Calculated properties

formula; symmetry; system; functional; remark; result
tetragonal Nb₂Ti₅HfN₈; I4/mmm, #139; point defect Fe_Ti (site 1 of 2), with 10% iron; HSE12s; doubtful: the cells may be in different spin or electronic states, so their differences needn't come from the stated change; "DOS near EF (about ±0.4 eV) 0.318 states/eV per atom; spin polarization ratio near the Fermi energy -3.38 %; total spin magnetic moment of the cell 3.202 μB"
monoclinic Mo₃V₃B₄; C2, #5; point defect Nb_V (6-fold site), substitution level 1/9; HSE03; -; DOS near EF (about ±0.4 eV) 0.349 states/eV per atom
tetragonal La₈SiBi₅; I4̄, #82; -; LDA; -; DOS near EF (about ±0.4 eV) 0.873 states/eV per atom
Zr2VFe3; R-3m; -; GGA-PBEsol; -; "DOS near EF (about ±0.4 eV) 1.028 states/eV per atom; spin polarization ratio near the Fermi energy -19.80 %; largest single-site spin moment (m_max) 0.868 μB"